{"formula": "SnSi2Ge3", "sg": "Cc", "xc": "PBE", "hole mass (harmonic mean over directions) [m_e]": 0.076, "energy relative to the Imm2 order [meV/atom]": -2.841}
{"formula": "InLaMgO4", "sg": "I4mm", "case": "with the lattice vectors of MgLaYO4", "xc": "TPSS", "hole mass (harmonic mean over directions) [m_e]": 1.897}
{"formula": "In5P4As", "sg": "R3m", "xc": "PBEsol", "remark": "doubtful: the gap is so narrow that the bands may be inverted", "hole mass (harmonic mean over directions) [m_e]": 0.071}
{"formula": "α-AlAsO4", "xc": "PBE+D3(BJ)", "remark": "doubtful", "hole mass (harmonic mean over directions) [m_e]": 3.917}
{"formula": "GeSiO4", "sg": "P2_1", "case": "-2.4% equibiaxial strain in (100)", "xc": "TPSS", "hole mass (harmonic mean over directions) [m_e]": 2.774}
{"formula": "BAl2P2As", "sg": "Imm2", "xc": "PBE", "hole mass (harmonic mean over directions) [m_e]": 0.273}
{"formula": "Al3InB2N6", "sg": "P3m1", "xc": "PBEsol", "hole mass (harmonic mean over directions) [m_e]": 0.701}
{"formula": "Zr3N2O3", "sg": "Cmc2_1", "xc": "LDA", "hole mass (harmonic mean over directions) [m_e]": 1.713}
{"formula": "ZnSiSe3", "sg": "Cm", "case": "at 1.5 GPa", "xc": "optB88-vdW", "hole mass (harmonic mean over directions) [m_e]": 0.504}
{"formula": "NbNO", "sg": "I4_1md", "case": "at 16 GPa", "xc": "GLLB-SC", "hole mass (harmonic mean over directions) [m_e]": 0.626}
{"formula": "Li6PAs", "sg": "P-6m2", "case": "+4.5% biaxial strain in the (10-10) plane, other dimensions held", "xc": "optB86b-vdW", "hole mass (harmonic mean over directions) [m_e]": 0.459, "energy relative to the unstrained cell [meV/atom]": 16.11, "mean in-plane stress, positive in tension [GPa]": 3.610}
{"formula": "InTe", "case": "2D sheet, under an in-plane biaxial strain of +0.5%", "xc": "PBE", "hole mass (harmonic mean over directions) [m_e]": 2.773, "energy relative to the unstrained cell [meV/atom]": 0.222, "mean in-plane stress, positive in tension [N/m]": 0.257}
{"formula": "Zr3Si3N8", "sg": "R3", "case": "biaxially strained by -4.5% in the (0001) plane, cell otherwise fixed", "xc": "PBEsol", "hole mass (harmonic mean over directions) [m_e]": 1.552, "energy relative to the unstrained cell [meV/atom]": 65.39, "mean in-plane stress, positive in tension [GPa]": -22.07}
{"formula": "La8N4O3Se3", "sg": "Pm", "xc": "PBEsol", "hole mass (harmonic mean over directions) [m_e]": 1.201}
{"formula": "LiNbO3", "sg": "C2/m", "case": "+1% uniaxial strain along [010], other dimensions held", "xc": "LDA", "hole mass (harmonic mean over directions) [m_e]": 1.488}
{"formula": "HfSiC2", "sg": "P6_3mc", "xc": "WC", "hole mass (harmonic mean over directions) [m_e]": 1.324}